Relaxed structures from a DFT study of interstitial H in amorphous In2O3 (in cells of 150 atoms)

They can include metastable forms and reference structures, such as a clean host or a free molecule. Learned potentials proposed many of the starting structures, and made any amorphous part.

A periodic cell (HIn60O90, charge -1), relaxed in HSE06:
151
Lattice="12.582 0 0 0 12.582 0 0 0 12.582" pbc="T T T"
In 9.559 9.606 0.042
O 10.848 1.561 0.107
In 3.65 8.097 0.214
In 6.256 5.711 0.29
In 4.871 11.417 0.332
O 2.93 12.326 0.422
In 9.944 6.255 0.536
O 7.797 8.566 0.528
O 0.538 9.71 0.498
In 11.203 12.144 0.483
In 8.493 3.447 0.613
O 10.648 4.172 0.592
O 6.189 3.612 0.753
O 12.152 6.494 0.817
O 4.237 5.982 0.904
O 9.072 11.538 0.924
O 1.456 4.573 1.023
O 4.886 9.53 1.376
O 7.974 1.536 1.527
O 1.243 1.794 1.712
In 5.674 1.867 1.806
In 11.717 2.568 1.79
O 2.556 8.029 2
H 9.483 6.751 2.132
O 6.61 6.4 2.206
In 1.169 6.481 2.229
O 10.34 9.396 2.201
In 6.663 8.547 2.309
O 4.905 12.404 2.303
O 11.532 11.757 2.44
In 2.709 0.283 2.613
O 8.543 4.083 2.568
In 0.107 9.932 2.589
O 3.773 2.284 2.848
O 2.018 10.864 2.907
In 1.982 3.474 2.978
In 4.495 6.185 3.045
In 9.209 11.074 3.04
O 12.474 3.891 3.236
O 12.533 7.878 3.332
In 3.565 9.45 3.28
O 7.165 10.335 3.31
O 10.773 1.68 3.377
O 2.575 5.47 3.382
In 8.605 2.088 3.487
In 10.343 7.878 3.62
O 5.044 8.069 3.696
O 6.385 1.784 3.799
In 7.913 5.591 3.818
O 8.168 7.822 3.977
In 6.095 12.118 4
O 8.36 0.11 4.172
In 11.923 0.19 4.26
O 5.562 4.911 4.339
O 1.435 0.527 4.49
O 10.074 5.992 4.551
O 12.402 10.65 4.622
O 4.05 11.083 4.698
In 4.905 2.906 4.756
In 11.22 4.254 4.864
O 9.21 3.346 4.996
O 2.63 3.293 5.086
O 2.269 8.84 5.126
O 9.338 10.425 5.13
In 7.381 9.296 5.318
In 0.5 7.63 5.44
In 1.821 10.986 5.369
O 0.33 5.578 5.46
O 11.082 8.256 5.693
O 4.567 1.164 5.945
O 6.616 11.273 5.901
O 7.815 5.629 6.023
O 10.826 0.034 6.109
In 2.356 1.559 6.212
In 11.058 10.312 6.324
In 8.604 12.28 6.258
In 1.975 4.779 6.402
In 5.689 5.67 6.371
In 9.551 6.883 6.446
O 5.665 7.96 6.412
O 6.084 3.462 6.605
O 3.612 5.994 6.553
In 8.222 3.582 6.739
In 4.629 11.583 6.713
In 3.448 8.051 6.778
O 11.052 3.637 6.874
O 8.377 8.487 7.001
O 2.582 12.232 6.978
O 0.406 10.821 7.145
O 8.791 1.585 7.434
In 11.112 1.601 7.527
O 0.665 1.68 7.546
O 1.251 7.705 7.455
O 3.724 9.912 7.586
O 3.282 2.889 7.763
In 5.162 1.966 7.868
O 8.561 11.34 8.105
In 6.777 8.059 8.186
O 0.958 4.679 8.262
O 10.366 6.487 8.297
O 5.407 12.459 8.449
O 6.052 6.048 8.469
In 0.466 9.34 8.543
O 10.907 9.62 8.477
In 1.17 12.406 8.572
O 8.66 4.133 8.742
In 11.264 4.624 8.7
O 11.605 0.093 9.192
O 3.303 7.647 9.155
In 1.939 3.079 9.317
O 5.938 9.547 9.402
In 8.522 2.102 9.527
O 6.341 2.349 9.464
O 10.738 2.643 9.476
In 1.385 6.447 9.491
In 6.948 11.52 9.454
In 3.744 9.678 9.6
In 10.007 8.051 9.676
In 10.061 11.243 9.654
O 1.692 10.65 9.75
In 4.564 6.208 9.902
O 7.948 7.364 9.874
O 2.083 1.107 10.01
In 7.603 5.332 9.964
O 0.097 8.04 10.026
O 2.869 4.953 10.164
O 8.563 0.112 10.402
O 12.121 5.501 10.401
O 8.78 9.709 10.528
In 11.843 1.489 10.801
O 5.792 4.841 10.938
O 0.704 2.984 11.242
In 6.898 8.918 11.261
In 5.703 2.709 11.401
O 7.989 2.461 11.495
O 5.349 7.476 11.539
O 3.532 9.962 11.635
O 10.975 10.785 11.551
O 6.513 11.058 11.606
O 2.046 6.975 11.835
O 10.463 7.813 11.783
In 1.643 10.994 11.868
O 0.422 0.098 11.986
O 3.644 2.891 11.991
O 8.273 5.407 12.107
In 0.087 7.983 12.051
In 2.077 1.533 12.201
In 12.441 4.664 12.209
In 3.001 4.855 12.28
In 7.844 0.31 12.385
O 5.752 0.853 12.489

A periodic cell (HIn60O90, charge -1), relaxed in r2SCAN:
151
Lattice="12.582 0 0 0 12.582 0 0 0 12.582" pbc="T T T"
O 6.212 0.899 0.161
In 6.221 5.764 0.209
In 3.501 7.982 0.197
O 10.803 3.696 0.349
O 3.049 12.192 0.285
O 7.741 8.445 0.495
O 0.315 9.886 0.484
In 5.023 11.477 0.464
In 11.47 11.983 0.504
In 8.704 3.891 0.599
O 6.507 3.693 0.817
O 4.136 5.956 0.846
In 9.564 6.932 0.817
O 11.92 6.524 0.857
O 1.441 4.617 1.027
O 8.832 11.555 0.978
O 4.774 9.517 1.402
O 2.052 1.828 1.732
In 5.339 2.137 1.701
O 9.017 2.053 1.673
H 12.329 1.019 1.783
In 11.27 2.436 1.915
O 2.196 8.114 1.857
O 10.066 8.91 1.943
O 9.152 5.375 2.1
O 6.496 6.338 2.152
In 0.973 6.434 2.254
In 6.491 8.466 2.297
O 4.701 0.056 2.354
O 11.223 11.477 2.506
In 2.584 0.048 2.57
In 0.11 9.772 2.612
O 4.2 3.476 2.831
O 1.958 10.718 2.877
In 1.981 3.557 2.953
In 4.479 5.845 3.014
In 9.053 10.945 2.953
O 12.394 3.91 3.07
In 3.449 9.26 3.268
O 6.958 10.324 3.279
O 12.379 7.845 3.434
O 2.425 5.606 3.494
O 6.418 1.765 3.563
O 4.871 7.851 3.638
In 8.57 1.919 3.661
In 7.93 5.633 3.834
O 8.014 7.79 3.89
In 10.218 8.106 3.895
O 10.775 1.845 3.983
In 5.915 12.156 4.032
O 8.304 12.549 4.245
In 11.848 0.073 4.25
O 5.835 5.016 4.432
O 1.401 0.401 4.454
O 8.767 3.734 4.566
O 12.395 10.585 4.63
In 5.106 2.987 4.743
In 11.207 4.299 4.737
O 10.096 6.117 4.656
O 4.011 10.994 4.681
O 9.459 10.028 4.793
O 2.605 3.228 5.001
O 2.224 8.757 5.118
In 7.244 9.234 5.254
In 1.809 10.907 5.42
O 0.295 5.466 5.505
In 0.487 7.52 5.482
O 4.678 1.125 5.759
O 11.167 8.248 5.939
O 6.591 11.219 5.895
In 2.396 1.507 6.099
O 10.691 12.448 6.143
O 7.881 5.725 6.232
In 8.467 12.315 6.342
In 2.001 4.686 6.385
In 5.753 5.689 6.426
O 5.651 7.986 6.37
In 11.005 10.307 6.35
O 6.17 3.425 6.612
O 3.649 5.901 6.563
In 9.588 6.913 6.581
In 8.375 3.689 6.666
O 10.736 3.663 6.725
In 4.625 11.471 6.738
In 3.413 7.955 6.774
O 8.394 8.596 6.925
O 2.638 12.246 6.966
O 0.42 10.829 7.138
O 8.787 1.648 7.306
In 11.117 1.568 7.44
O 0.657 1.679 7.43
O 1.231 7.644 7.497
O 3.58 9.851 7.544
O 3.298 2.857 7.665
In 5.198 1.927 7.824
In 6.815 8.108 8.134
O 8.504 11.366 8.126
O 0.922 4.631 8.236
O 10.386 6.502 8.408
O 5.421 12.447 8.397
O 6.084 6.089 8.489
In 0.433 9.324 8.532
O 10.864 9.712 8.487
In 1.192 12.403 8.543
O 8.718 4.161 8.744
In 11.229 4.606 8.666
O 11.652 0.115 9.141
O 3.271 7.533 9.127
In 1.918 3.043 9.249
O 5.857 9.533 9.302
O 10.807 2.624 9.356
In 8.56 2.145 9.477
O 6.391 2.264 9.456
In 1.321 6.428 9.571
In 3.709 9.578 9.574
In 10.03 11.365 9.645
In 6.91 11.529 9.571
In 10.053 8.138 9.705
O 1.685 10.642 9.703
O 7.979 7.467 9.816
O 2.217 1.096 9.946
In 4.55 6.101 9.87
In 7.691 5.413 9.956
O 12.512 8.066 10.033
O 2.895 4.811 10.195
O 8.479 0.205 10.391
O 12.127 5.441 10.383
O 8.594 9.874 10.477
In 11.869 1.513 10.798
O 5.849 4.782 10.898
In 6.78 8.86 11.201
O 0.817 2.958 11.28
In 5.978 2.695 11.433
O 8.179 2.713 11.48
O 5.281 7.402 11.503
O 10.915 10.803 11.482
O 6.248 10.902 11.53
O 3.39 9.706 11.589
O 1.844 6.915 11.747
O 10.366 8.005 11.786
In 1.698 10.921 11.817
O 0.545 0.11 11.973
O 8.292 5.681 12.026
In 12.535 8.029 12.096
In 2.238 1.475 12.151
O 10.522 1.037 12.264
O 3.96 2.758 12.266
In 2.995 4.669 12.285
In 12.39 4.717 12.259
In 8.409 0.769 12.502
In 9.352 9.812 12.489

A periodic cell (HIn60O90, charge -1), relaxed in HSE06:
151
Lattice="12.582 0 0 0 12.582 0 0 0 12.582" pbc="T T T"
O 6.213 0.907 0.164
In 6.217 5.753 0.209
In 3.509 7.984 0.187
O 3.045 12.193 0.259
O 10.796 3.716 0.402
In 5.005 11.474 0.44
O 7.737 8.457 0.484
O 0.342 9.846 0.47
In 11.438 12.024 0.497
In 8.697 3.886 0.598
O 6.493 3.685 0.819
O 4.14 5.944 0.839
In 9.535 6.938 0.806
O 11.943 6.523 0.857
O 1.43 4.606 1.026
O 8.855 11.559 0.983
O 4.79 9.527 1.389
H 12.311 1.054 1.734
O 2.052 1.819 1.746
In 5.362 2.116 1.72
O 9.005 2.056 1.671
O 2.245 8.111 1.861
O 10.039 8.885 1.941
In 11.265 2.459 1.956
O 9.116 5.394 2.085
O 6.482 6.348 2.141
In 1.008 6.458 2.225
O 4.708 0.032 2.336
In 6.496 8.464 2.287
O 11.256 11.464 2.484
In 2.6 0.05 2.577
In 0.133 9.787 2.596
O 4.21 3.401 2.885
O 1.978 10.72 2.857
In 1.984 3.548 2.967
In 4.49 5.864 3.015
In 9.074 10.936 2.952
O 12.394 3.886 3.122
In 3.464 9.275 3.259
O 6.985 10.303 3.275
O 2.449 5.591 3.438
O 12.402 7.868 3.423
O 6.432 1.702 3.571
O 4.877 7.869 3.62
In 8.587 1.893 3.659
In 7.935 5.624 3.839
O 8.019 7.772 3.898
In 10.229 8.095 3.886
O 10.764 1.787 3.964
In 5.937 12.102 3.993
In 11.855 0.055 4.253
O 8.332 12.528 4.251
O 1.405 0.38 4.449
O 5.831 5.022 4.431
O 8.701 3.706 4.567
O 12.408 10.587 4.624
In 5.179 2.969 4.745
O 10.102 6.115 4.666
O 4.03 11.02 4.669
In 11.285 4.369 4.787
O 9.485 10.004 4.772
O 2.474 3.239 5.026
O 2.246 8.789 5.119
In 7.258 9.221 5.25
In 1.808 10.92 5.42
O 0.342 5.532 5.521
In 0.502 7.577 5.483
O 4.637 1.185 5.795
O 11.167 8.247 5.934
O 6.595 11.218 5.873
In 2.384 1.516 6.105
O 7.887 5.722 6.237
O 10.686 12.428 6.151
In 11.018 10.301 6.345
In 8.47 12.313 6.348
In 2.012 4.705 6.415
In 5.758 5.699 6.424
O 5.66 7.981 6.367
O 3.653 5.925 6.546
O 6.175 3.437 6.621
In 9.584 6.92 6.585
In 8.381 3.692 6.665
O 10.749 3.682 6.72
In 4.626 11.494 6.721
In 3.416 7.97 6.779
O 8.382 8.587 6.923
O 2.63 12.242 6.953
O 0.417 10.811 7.138
O 8.8 1.651 7.306
O 0.628 1.64 7.403
In 11.106 1.563 7.441
O 1.249 7.688 7.488
O 3.634 9.854 7.551
O 3.28 2.865 7.692
In 5.181 1.952 7.832
In 6.805 8.11 8.133
O 8.491 11.375 8.134
O 0.933 4.639 8.254
O 10.375 6.491 8.408
O 5.436 12.464 8.366
O 6.066 6.101 8.491
In 0.423 9.326 8.546
O 10.856 9.703 8.498
In 1.175 12.401 8.527
O 8.685 4.149 8.749
In 11.242 4.609 8.676
O 11.631 0.108 9.142
O 3.268 7.527 9.14
O 10.811 2.631 9.341
In 1.925 3.063 9.28
O 5.861 9.524 9.309
In 8.54 2.147 9.481
O 6.368 2.257 9.471
In 1.33 6.431 9.605
In 3.708 9.57 9.572
In 6.893 11.54 9.56
In 10.039 8.131 9.706
O 1.677 10.648 9.696
In 10.015 11.358 9.655
O 7.975 7.462 9.802
O 2.15 1.107 9.942
In 4.552 6.11 9.887
In 7.677 5.418 9.951
O 12.524 8.053 10.033
O 2.898 4.824 10.221
O 8.457 0.207 10.384
O 12.143 5.425 10.395
O 8.6 9.862 10.492
In 11.877 1.502 10.775
O 5.849 4.786 10.897
In 6.781 8.872 11.197
O 0.799 2.949 11.292
In 5.968 2.698 11.443
O 8.166 2.711 11.483
O 5.289 7.406 11.509
O 10.902 10.812 11.5
O 6.229 10.91 11.509
O 3.373 9.7 11.575
O 1.848 6.927 11.761
O 10.363 7.992 11.782
In 1.686 10.92 11.81
O 0.534 0.101 11.984
O 8.277 5.672 12.022
In 12.529 8.015 12.09
O 10.503 1.045 12.212
In 2.215 1.472 12.164
O 3.937 2.753 12.244
In 2.993 4.657 12.304
In 12.377 4.706 12.273
In 8.407 0.771 12.495
In 9.359 9.809 12.494

A periodic cell (HIn60O90, charge +1), relaxed in r2SCAN:
151
Lattice="12.582 0 0 0 12.582 0 0 0 12.582" pbc="T T T"
O 10.737 1.002 0.014
O 6.206 0.888 0.072
O 10.811 3.653 0.342
In 6.199 5.756 0.298
In 3.521 8.04 0.301
O 3.085 12.356 0.327
O 7.76 8.388 0.429
In 5.038 11.446 0.408
O 0.434 9.856 0.474
In 11.654 11.755 0.466
In 8.692 3.875 0.622
In 9.554 6.925 0.793
O 6.427 3.67 0.906
O 11.861 6.441 0.87
O 4.159 5.992 1.02
O 8.839 11.534 0.98
O 1.405 4.505 1.17
O 4.893 9.493 1.392
O 8.907 2.033 1.639
O 1.047 1.605 1.725
In 5.437 1.978 1.72
In 11.355 2.254 1.74
O 9.983 8.898 1.904
O 9.172 5.361 2.094
O 2.33 8.309 2.068
O 6.543 6.382 2.249
In 6.667 8.539 2.253
O 4.86 12.448 2.313
O 11.413 11.461 2.474
In 2.693 0.288 2.566
In 0.409 5.979 2.597
In 0.493 9.696 2.63
H 2.396 7.132 2.849
O 2.141 10.927 2.843
O 3.682 2.307 2.861
In 1.742 3.227 2.925
In 9.158 10.992 2.951
O 12.277 4 3.098
In 4.545 6.19 3.139
In 3.667 9.524 3.301
O 7.073 10.334 3.304
O 2.416 6.199 3.375
O 12.363 7.853 3.408
O 6.434 1.787 3.608
In 8.633 1.922 3.639
O 10.89 1.68 3.687
In 8.025 5.677 3.838
O 5.11 8.116 3.78
O 8.08 7.837 3.92
In 10.247 8.23 3.901
In 6.035 12.117 4.024
O 8.334 12.58 4.247
In 11.976 12.574 4.241
O 5.523 4.864 4.372
O 1.467 0.502 4.499
O 8.902 3.711 4.582
O 10.103 6.181 4.644
O 12.578 10.537 4.636
In 4.987 2.875 4.731
In 11.124 4.344 4.816
O 9.626 10.144 4.783
O 4.111 11.085 4.762
O 2.46 3.359 4.936
O 2.302 8.846 5.111
In 7.032 9.143 5.236
O 0.337 5.575 5.262
In 0.532 7.653 5.468
In 1.919 10.967 5.51
O 4.614 1.175 5.875
O 11.181 8.272 5.947
O 6.631 11.205 5.913
In 2.373 1.598 6.141
O 7.814 5.703 6.099
O 10.777 12.498 6.122
In 8.531 12.269 6.326
In 1.927 4.779 6.383
In 5.681 5.584 6.434
O 5.605 7.902 6.42
In 11.105 10.335 6.355
O 3.6 5.944 6.511
O 6.178 3.417 6.588
In 9.545 6.97 6.552
In 8.347 3.67 6.673
O 10.761 3.667 6.768
In 3.416 7.997 6.793
In 4.686 11.555 6.806
O 8.309 8.603 6.878
O 2.67 12.325 7.031
O 0.46 10.874 7.194
O 8.807 1.64 7.316
In 11.131 1.571 7.494
O 0.675 1.755 7.528
O 1.249 7.684 7.478
O 3.619 9.903 7.549
O 3.282 2.989 7.628
In 5.17 1.993 7.876
In 6.79 8.043 8.147
O 8.559 11.387 8.14
O 0.859 4.705 8.211
O 10.358 6.537 8.377
O 6.044 6.011 8.506
O 10.909 9.675 8.499
O 5.514 12.511 8.451
In 0.474 9.349 8.576
In 1.24 12.444 8.609
O 8.717 4.187 8.738
In 11.152 4.632 8.726
O 11.673 0.133 9.176
In 1.87 3.092 9.211
O 3.27 7.554 9.159
O 5.873 9.517 9.3
O 10.763 2.629 9.418
In 8.528 2.151 9.485
O 6.373 2.39 9.484
In 1.334 6.432 9.56
In 3.738 9.596 9.585
In 10.079 11.334 9.617
In 6.98 11.505 9.588
In 9.998 8.136 9.706
O 1.769 10.666 9.728
O 7.937 7.414 9.832
O 2.334 1.175 9.921
In 4.52 6.098 9.917
In 7.624 5.357 9.994
O 0.121 8.09 10.108
O 2.825 4.845 10.25
O 8.598 0.215 10.435
O 12.114 5.489 10.405
O 8.611 9.835 10.441
In 11.785 1.492 10.856
O 5.791 4.785 10.987
O 0.742 2.946 11.237
In 6.756 8.822 11.184
In 5.911 2.706 11.48
O 8.17 2.698 11.509
O 10.916 10.754 11.452
O 6.343 10.886 11.538
O 5.244 7.382 11.566
O 3.521 9.781 11.644
O 0.58 0.058 11.846
O 10.408 7.986 11.767
In 1.823 10.952 11.835
O 1.914 6.87 11.924
In 2.184 1.521 12.066
O 8.247 5.648 12.061
In 12.392 4.677 12.239
In 12.563 7.966 12.152
O 3.838 2.835 12.373
In 2.943 4.81 12.392
In 8.443 0.746 12.525
In 9.337 9.801 12.474

A periodic cell (HIn60O90, charge +1), relaxed in HSE06:
151
Lattice="12.582 0 0 0 12.582 0 0 0 12.582" pbc="T T T"
O 10.753 1.009 0.011
O 6.212 0.903 0.093
In 6.206 5.752 0.306
In 3.522 8.036 0.304
O 3.09 12.351 0.312
O 10.822 3.667 0.383
O 7.746 8.402 0.421
In 5.042 11.467 0.418
O 0.44 9.84 0.456
In 11.66 11.759 0.461
In 8.699 3.876 0.621
O 11.871 6.436 0.847
In 9.557 6.928 0.772
O 6.42 3.67 0.902
O 4.172 5.984 1.022
O 8.84 11.534 0.988
O 1.394 4.486 1.173
O 4.904 9.512 1.382
O 8.891 2.041 1.635
In 5.444 1.985 1.736
In 11.378 2.249 1.733
O 1.04 1.605 1.76
O 9.972 8.851 1.879
O 9.159 5.378 2.076
O 2.353 8.329 2.066
In 6.668 8.54 2.248
O 6.545 6.381 2.26
O 4.859 12.458 2.319
O 11.44 11.425 2.454
In 2.691 0.297 2.569
In 0.407 5.982 2.573
In 0.519 9.696 2.612
H 2.397 7.124 2.847
O 2.152 10.936 2.833
O 3.682 2.312 2.872
In 1.732 3.224 2.939
In 9.146 11.014 2.956
O 12.28 4.027 3.137
In 4.548 6.194 3.134
O 2.409 6.2 3.346
In 3.675 9.537 3.286
O 7.079 10.331 3.305
O 12.372 7.861 3.397
O 10.891 1.622 3.634
O 6.445 1.779 3.608
In 8.655 1.923 3.634
In 8.067 5.7 3.836
O 5.107 8.123 3.755
O 8.084 7.851 3.925
In 10.255 8.248 3.885
In 6.039 12.104 4.018
In 11.987 12.553 4.223
O 8.337 0.009 4.264
O 5.447 4.854 4.393
O 1.468 0.48 4.506
O 8.928 3.704 4.586
O 0.014 10.538 4.63
In 5.016 2.859 4.737
O 10.106 6.207 4.653
O 9.675 10.151 4.743
O 4.123 11.082 4.757
In 11.148 4.397 4.851
O 2.381 3.344 4.955
O 2.303 8.858 5.115
In 7.005 9.129 5.231
O 0.337 5.614 5.305
In 0.526 7.683 5.468
In 1.92 10.97 5.501
O 4.601 1.193 5.883
O 11.174 8.288 5.946
O 6.634 11.202 5.901
In 2.368 1.592 6.147
O 7.811 5.696 6.075
O 10.774 12.494 6.124
In 11.124 10.345 6.343
In 8.527 12.281 6.341
In 1.924 4.792 6.381
In 5.674 5.578 6.433
O 5.595 7.889 6.409
O 3.593 5.948 6.521
O 6.192 3.415 6.594
In 9.532 6.994 6.552
In 8.355 3.676 6.672
O 10.771 3.682 6.779
In 3.404 7.996 6.792
In 4.683 11.552 6.799
O 8.272 8.595 6.874
O 2.664 12.308 7.017
O 0.454 10.858 7.199
O 8.821 1.65 7.321
In 11.13 1.569 7.504
O 0.665 1.728 7.522
O 1.252 7.712 7.469
O 3.29 2.96 7.645
O 3.659 9.888 7.556
In 5.178 1.994 7.88
In 6.755 8.046 8.144
O 0.886 4.699 8.217
O 8.549 11.402 8.152
O 10.323 6.535 8.38
O 5.531 12.513 8.418
O 6.029 6.016 8.501
O 10.9 9.666 8.522
In 0.459 9.344 8.585
In 1.234 12.436 8.594
O 8.692 4.182 8.745
In 11.152 4.639 8.728
O 11.66 0.129 9.184
In 1.887 3.095 9.213
O 3.278 7.533 9.163
O 5.863 9.508 9.311
O 10.765 2.633 9.419
In 8.522 2.155 9.494
O 6.366 2.36 9.505
In 1.358 6.416 9.569
In 3.723 9.572 9.583
In 10.065 11.334 9.626
In 6.966 11.516 9.588
In 9.94 8.147 9.7
O 1.765 10.673 9.717
O 7.907 7.421 9.822
O 2.305 1.176 9.908
In 4.529 6.095 9.934
In 7.62 5.37 9.991
O 0.211 8.085 10.123
O 2.836 4.845 10.267
O 8.585 0.221 10.441
O 12.132 5.472 10.397
O 8.596 9.836 10.46
In 11.795 1.481 10.847
O 5.81 4.789 10.987
O 0.738 2.928 11.243
In 6.736 8.841 11.19
In 5.921 2.713 11.493
O 8.178 2.695 11.518
O 10.883 10.774 11.469
O 6.3 10.901 11.517
O 5.251 7.378 11.576
O 3.486 9.745 11.628
O 10.413 7.982 11.74
In 1.823 10.944 11.824
O 0.589 0.05 11.856
In 2.2 1.51 12.038
O 1.926 6.845 11.96
O 8.246 5.646 12.06
In 12.57 7.954 12.142
In 12.392 4.662 12.23
O 3.826 2.838 12.353
In 2.939 4.81 12.411
In 8.45 0.751 12.53
In 9.336 9.795 12.484

A periodic cell (HIn60O90, charge +1), relaxed in r2SCAN:
151
Lattice="12.582 0 0 0 12.582 0 0 0 12.582" pbc="T T T"
O 10.68 1.089 0.123
In 3.743 8.123 0.104
In 6.192 5.756 0.237
In 4.995 11.467 0.336
O 7.716 8.367 0.449
O 3.053 12.405 0.363
O 10.747 3.677 0.466
O 0.394 9.876 0.504
In 11.521 11.79 0.504
In 8.623 3.814 0.637
O 6.292 3.691 0.85
In 9.523 6.882 0.786
O 4.151 6.088 0.887
O 11.84 6.5 0.861
O 1.293 4.541 0.976
O 8.923 11.53 0.966
H 1.843 7.908 1.212
O 4.8 9.464 1.388
O 8.298 1.957 1.634
O 1.205 1.728 1.75
In 5.733 1.898 1.821
In 11.698 2.401 1.768
O 9.963 8.898 1.92
O 9.084 5.331 2.083
O 6.476 6.341 2.208
O 2.02 8.06 2.166
In 6.582 8.466 2.296
O 4.937 12.384 2.287
In 0.671 6.12 2.475
O 11.398 11.408 2.518
In 2.767 0.261 2.6
In 0.354 9.723 2.677
O 2.125 10.848 2.706
O 3.826 2.252 2.836
In 1.988 3.4 2.929
In 9.16 10.905 2.938
In 4.442 6.078 3.047
O 12.411 4.042 3.108
O 2.5 5.407 3.295
In 3.579 9.481 3.323
O 7.056 10.266 3.301
O 12.306 7.819 3.45
O 10.907 1.643 3.54
In 8.718 1.848 3.611
O 4.914 7.994 3.688
O 6.462 1.675 3.798
In 7.933 5.594 3.826
O 8.026 7.761 3.921
In 10.21 8.121 3.887
In 6.048 12.054 4.017
O 8.417 12.501 4.221
O 5.579 4.836 4.325
In 11.97 12.57 4.257
O 1.479 0.402 4.51
O 8.901 3.653 4.545
O 10.072 6.121 4.645
O 12.545 10.519 4.677
O 4.051 11.091 4.741
In 4.958 2.838 4.762
In 11.203 4.371 4.784
O 9.517 10.027 4.811
O 2.607 3.231 5.016
O 2.26 8.811 5.095
In 7.243 9.203 5.276
O 0.382 5.554 5.356
In 0.479 7.621 5.497
In 1.887 10.932 5.586
O 6.631 11.221 5.914
O 4.58 1.144 5.971
O 11.136 8.236 5.96
O 7.803 5.663 6.081
O 10.753 12.483 6.102
In 2.349 1.537 6.195
O 5.637 7.941 6.344
In 8.509 12.305 6.325
In 1.986 4.695 6.379
In 5.678 5.592 6.369
In 11.043 10.297 6.359
O 3.6 5.949 6.539
In 9.522 6.898 6.549
O 6.134 3.416 6.599
In 8.321 3.632 6.623
O 10.742 3.637 6.722
In 3.439 8.003 6.758
In 4.673 11.592 6.787
O 8.352 8.563 6.962
O 2.63 12.291 7.1
O 0.401 10.882 7.215
O 8.782 1.63 7.315
In 11.098 1.554 7.499
O 0.629 1.723 7.523
O 1.224 7.714 7.489
O 3.589 9.918 7.489
O 3.234 2.996 7.722
In 5.126 2.003 7.913
In 6.739 8.048 8.127
O 8.538 11.378 8.122
O 0.811 4.654 8.165
O 6.015 6.02 8.445
O 10.362 6.505 8.359
O 10.879 9.666 8.495
O 5.462 12.493 8.486
In 0.437 9.375 8.603
O 8.681 4.178 8.696
In 11.104 4.584 8.685
In 1.184 12.451 8.655
O 3.252 7.626 9.144
O 11.629 0.123 9.202
In 1.801 3.097 9.273
O 5.858 9.551 9.28
O 10.702 2.603 9.418
In 1.227 6.444 9.369
In 8.481 2.16 9.489
O 6.338 2.384 9.504
In 3.713 9.673 9.536
In 10.052 11.314 9.615
In 6.957 11.514 9.578
In 9.964 8.105 9.663
In 4.469 6.102 9.818
O 7.913 7.393 9.796
O 1.714 10.663 9.776
O 2.244 1.167 9.969
In 7.58 5.338 9.957
O 0.058 8.055 10.076
O 2.679 5.014 10.219
O 12.06 5.49 10.343
O 8.586 0.206 10.419
O 8.62 9.811 10.415
In 11.698 1.469 10.894
O 5.733 4.805 10.92
In 6.804 8.829 11.139
O 0.615 2.943 11.219
O 5.3 7.399 11.425
In 5.781 2.723 11.483
O 8.124 2.684 11.505
O 10.898 10.745 11.461
O 3.599 9.966 11.602
O 6.429 10.884 11.577
O 10.337 7.964 11.743
O 0.507 0.083 11.941
In 1.782 10.995 11.897
O 8.228 5.605 12.032
In 2.112 1.575 12.124
O 3.696 2.952 12.143
In 12.475 8.043 12.118
In 12.252 4.718 12.19
O 1.923 7.197 12.15
In 2.881 4.908 12.332
In 8.364 0.71 12.492
In 9.305 9.769 12.466
O 6.101 0.874 12.577
